DFT results

- SrRhPtSn$_{2}$ in P4/nmm, #129: DFT (r2SCAN) electric field gradient V$_{zz}$ at Pt -6.66 ×10²¹ V/m², EFG asymmetry (Pt) 0.00
- La$_{3}$IrAg in Pnma, #62: DFT (r2SCAN) electric field gradient V$_{zz}$ at Ir 38.5 ×10²¹ V/m², EFG asymmetry (Ir) 0.15, Ir quadrupolar coupling constant C$_{Q}$ (absolute value) 760 MHz, highest-frequency Ir NQR line 381 MHz
- YAgNpS$_{4}$ in Imma, #74: r2SCAN+rVV10 electric field gradient V$_{zz}$ at Ag -1.04 ×10²¹ V/m², EFG asymmetry (Ag) 0.53, electric field gradient V$_{zz}$ at Y 1.53 ×10²¹ V/m², EFG asymmetry (Y) 0.71
- AuVI6 in C2/m: r2SCAN+U+rVV10 electric field gradient V$_{zz}$ at Au 4.85 ×10²¹ V/m², EFG asymmetry (Au) 0.03, Au quadrupolar coupling constant C$_{Q}$ (absolute value) 64.2 MHz, highest-frequency Au NQR line 32.1 MHz
- RbLiHgSe2 in I-4m2: r2SCAN+rVV10 electric field gradient V$_{zz}$ at Rb 0.065 ×10²¹ V/m², Rb quadrupolar coupling constant C$_{Q}$ (absolute value) 0.209 MHz, highest-frequency Rb NQR line 0.105 MHz
- Au$_{2}$BiSb in R$\bar{3}$m, #166: r2SCAN+rVV10 electric field gradient V$_{zz}$ at Au 0.90 ×10²¹ V/m², EFG asymmetry (Au) 0.00, Au quadrupolar coupling constant C$_{Q}$ (absolute value) 11.9 MHz, highest-frequency Au NQR line 5.94 MHz
- TiRhPtZn in I$\bar{4}$m2, #119: DFT (r2SCAN) electric field gradient V$_{zz}$ at Pt 11.1 ×10²¹ V/m², EFG asymmetry (Pt) 0.00
- Ra3Yb2O5Te in P4/mmm: DFT (r2SCAN) electric field gradient V$_{zz}$ at Te 14.2 ×10²¹ V/m², EFG asymmetry (Te) 0.00
- TiPd$_{2}$Au in Pmmn, #59: DFT (r2SCAN) electric field gradient V$_{zz}$ at Au 19.6 ×10²¹ V/m², EFG asymmetry (Au) 0.47, Au quadrupolar coupling constant C$_{Q}$ (absolute value) 259 MHz, highest-frequency Au NQR line 134 MHz
- Pt$_{2}$CuGe in Cmcm, #63: DFT (r2SCAN) electric field gradient V$_{zz}$ at Pt -19.4 ×10²¹ V/m², EFG asymmetry (Pt) 0.35
- Yb$_{2}$Pd$_{3}$AuSi$_{4}$ in P$\bar{4}$m2, #115: DFT (r2SCAN) electric field gradient V$_{zz}$ at Au -0.95 ×10²¹ V/m², EFG asymmetry (Au) 0.00, Au quadrupolar coupling constant C$_{Q}$ (absolute value) 12.6 MHz, highest-frequency Au NQR line 6.31 MHz
- Mg$_{4}$PtAu in P4/mmm, #123: DFT (r2SCAN) electric field gradient V$_{zz}$ at Au -2.90 ×10²¹ V/m², EFG asymmetry (Au) 0.00, Au quadrupolar coupling constant C$_{Q}$ (absolute value) 38.4 MHz, highest-frequency Au NQR line 19.2 MHz